DFT results

Ag1 Au2 Cu1 Mg2 Sc2 (P-4m2, no. 115), (001) surface, terminated by a half-occupied layer of AgAu, with ScMg beneath
functional: r2SCAN
surface energy σ: 1.4 J/m^2